Simulation summary

## In2AlAs3 (No. 8)
GGA-PBEsol results
atomic volume: 22 Å^3/atom

## La2CdO2 (No. 69)
HSE results
calculated bandgap: 0.0 eV